Computed values

Within r2SCAN+U, 4H-BaSrMn₂O₆ is found to have a maximum phonon wavenumber of 771 cm^-1, a DOS-weighted average phonon frequency ωav of 341 cm^-1, a ΘD from the first moment of the phonon DOS of 654 K, a largest gap in the vibrational density of states (VDOS) of 0 cm^-1, a vibrational zero-point energy of 63.4 meV atom⁻¹ and a specific heat at constant volume at 298 K of 0.451 J/g·K. Within r2SCAN+rVV10, YAgTeSe in P21 is found to have a maximum phonon wavenumber of 218 cm^-1, a highest Γ-point LO phonon wavenumber of 218 cm^-1, a DOS-weighted average phonon frequency ωav of 110 cm^-1, a ΘD from the first moment of the phonon DOS of 212 K, a largest gap in the vibrational density of states (VDOS) of 0 cm^-1 and a vibrational zero-point energy of 20.5 meV atom⁻¹. Experimentally, ZrSi2 (Cmcm) has a Debye temperature of 678 K. C49 ZrSi₂ was studied in r2SCAN, where its maximum phonon wavenumber equals 455 cm^-1, its DOS-weighted average phonon frequency ωav equals 257 cm^-1, its ΘD from the first moment of the phonon DOS equals 494 K, its largest gap in the vibrational density of states (VDOS) equals 0 cm^-1, its vibrational zero-point energy equals 47.9 meV atom⁻¹ and its specific heat at constant volume at 298 K equals 0.443 J/g·K. Cs₂NaMn(CN)₆ in P2₁/c was studied in r2SCAN, where its maximum phonon wavenumber equals 2179 cm^-1, its DOS-weighted average phonon frequency ωav equals 474 cm^-1, its ΘD from the first moment of the phonon DOS equals 908 K, its largest gap in the vibrational density of states (VDOS) equals 1593 cm^-1, its vibrational zero-point energy equals 88.1 meV atom⁻¹ and its specific heat at constant volume at 298 K equals 0.609 J/g·K. Within r2SCAN, Gd₂ZnO₄ in C2/m is found to have a maximum phonon wavenumber of 726 cm^-1, a highest Γ-point LO phonon wavenumber of 726 cm^-1, a DOS-weighted average phonon frequency ωav of 291 cm^-1, a ΘD from the first moment of the phonon DOS of 557 K, a largest gap in the vibrational density of states (VDOS) of 18 cm^-1 and a vibrational zero-point energy of 54.0 meV atom⁻¹. Within r2SCAN, TlMoO₂(PO₄) in Fddd is found to have a maximum phonon wavenumber of 1168 cm^-1, a highest Γ-point LO phonon wavenumber of 1168 cm^-1, a DOS-weighted average phonon frequency ωav of 425 cm^-1, a ΘD from the first moment of the phonon DOS of 816 K, a largest gap in the vibrational density of states (VDOS) of 256 cm^-1 and a vibrational zero-point energy of 79.1 meV atom⁻¹. Within r2SCAN+rVV10, Ag₃VSe₄ in P4̄3m is found to have a maximum phonon wavenumber of 318 cm^-1, a highest Γ-point LO phonon wavenumber of 310 cm^-1, a DOS-weighted average phonon frequency ωav of 146 cm^-1, a ΘD from the first moment of the phonon DOS of 279 K, a largest gap in the vibrational density of states (VDOS) of 89 cm^-1 and a vibrational zero-point energy of 27.1 meV atom⁻¹. BaCaAg₂P₂ in P3̄m1 was studied in r2SCAN, where its maximum phonon wavenumber equals 291 cm^-1, its highest Γ-point LO phonon wavenumber equals 274 cm^-1, its DOS-weighted average phonon frequency ωav equals 143 cm^-1, its ΘD from the first moment of the phonon DOS equals 275 K, its largest gap in the vibrational density of states (VDOS) equals 0 cm^-1 and its vibrational zero-point energy equals 26.7 meV atom⁻¹. Within r2SCAN+rVV10, Cd(CH₄N₂S)₂(SCN)₂ in P1̄ is found to have a maximum phonon wavenumber of 3556 cm^-1, a highest Γ-point LO phonon wavenumber of 3556 cm^-1, a DOS-weighted average phonon frequency ωav of 939 cm^-1, a ΘD from the first moment of the phonon DOS of 1801 K, a largest gap in the vibrational density of states (VDOS) of 1222 cm^-1 and a vibrational zero-point energy of 174.6 meV atom⁻¹. Within r2SCAN, calcite-type GaBO₃ is found to have a maximum phonon wavenumber of 1422 cm^-1, a highest Γ-point LO phonon wavenumber of 1422 cm^-1, a DOS-weighted average phonon frequency ωav of 562 cm^-1, a ΘD from the first moment of the phonon DOS of 1078 K, a largest gap in the vibrational density of states (VDOS) of 291 cm^-1 and a vibrational zero-point energy of 104.5 meV atom⁻¹. Within r2SCAN+rVV10, Ba₂SiS₄ in P2₁/m is found to have a maximum phonon wavenumber of 564 cm^-1, a highest Γ-point LO phonon wavenumber of 564 cm^-1, a DOS-weighted average phonon frequency ωav of 211 cm^-1, a ΘD from the first moment of the phonon DOS of 405 K, a largest gap in the vibrational density of states (VDOS) of 105 cm^-1 and a vibrational zero-point energy of 39.2 meV atom⁻¹. Within r2SCAN+rVV10, KMnBi in P4/nmm is found to have a maximum phonon wavenumber of 185 cm^-1, a DOS-weighted average phonon frequency ωav of 109 cm^-1, a ΘD from the first moment of the phonon DOS of 209 K, a largest gap in the vibrational density of states (VDOS) of 6 cm^-1, a vibrational zero-point energy of 20.3 meV atom⁻¹ and a specific heat at constant volume at 298 K of 0.241 J/g·K. Sr₃CoIrO₆ in C2/c was studied in r2SCAN+U, where its maximum phonon wavenumber equals 649 cm^-1, its DOS-weighted average phonon frequency ωav equals 286 cm^-1, its ΘD from the first moment of the phonon DOS equals 548 K, its largest gap in the vibrational density of states (VDOS) equals 24 cm^-1, its vibrational zero-point energy equals 53.1 meV atom⁻¹ and its specific heat at constant volume at 298 K equals 0.374 J/g·K. Fe2Se3S in Pm was studied in r2SCAN, where its maximum phonon wavenumber equals 395 cm^-1, its highest Γ-point LO phonon wavenumber equals 395 cm^-1, its DOS-weighted average phonon frequency ωav equals 242 cm^-1, its ΘD from the first moment of the phonon DOS equals 464 K, its largest gap in the vibrational density of states (VDOS) equals 0 cm^-1 and its vibrational zero-point energy equals 45.0 meV atom⁻¹. CaPdIn₂ in Cmcm was studied in r2SCAN, where its maximum phonon wavenumber equals 196 cm^-1, its DOS-weighted average phonon frequency ωav equals 118 cm^-1, its ΘD from the first moment of the phonon DOS equals 227 K, its largest gap in the vibrational density of states (VDOS) equals 0 cm^-1, its vibrational zero-point energy equals 22.0 meV atom⁻¹ and its specific heat at constant volume at 298 K equals 0.257 J/g·K. Within r2SCAN+U, perovskite GdCrO₃ is found to have a maximum phonon wavenumber of 707 cm^-1, a DOS-weighted average phonon frequency ωav of 355 cm^-1, a ΘD from the first moment of the phonon DOS of 681 K, a largest gap in the vibrational density of states (VDOS) of 92 cm^-1, a vibrational zero-point energy of 66.1 meV atom⁻¹ and a specific heat at constant volume at 298 K of 0.372 J/g·K.